Simulation summary

Crystal & Theory & Remark & Average distance between bonded atoms [Å] & Formation energy [eV/atom] \\
\hline
amorphous Si59B24Na17 oxide & r²SCAN+rVV10 & a learned potential made the glass & 1.752 & -2.795 \\
amorphous Si₀.₅₃Ca₀.₂₃B₀.₁₆Y₀.₀₈O₀.₈₄₂N₀.₅₃₈ & r²SCAN+rVV10 & a learned potential made the glass & 1.965 & -2.325 \\
amorphous Si₀.₅₃B₀.₂₂Ca₀.₁₈Y₀.₀₇O₁.₀₂N₀.₄₃₇ & r²SCAN+rVV10 & a learned potential made the glass & 1.903 & -2.433 \\
amorphous Si66B18Ca16 oxynitride with 57% N & r²SCAN+rVV10 & a learned potential made the glass & 1.852 & -1.872 \\
amorphous Si63B21Mg16 oxynitride with 22% N & r²SCAN+rVV10 & a learned potential made the glass & 1.688 & -2.406 \\
amorphous B58Mg42 oxynitride with 28% N & r²SCAN+rVV10 & a learned potential made the glass & 1.762 & -2.212 \\
amorphous Si₀.₅₇Ba₀.₂₇B₀.₁₆O₀.₅₈₂N₀.₇₁₂ & r²SCAN+rVV10 & a learned potential made the glass & 2.158 & -1.977 \\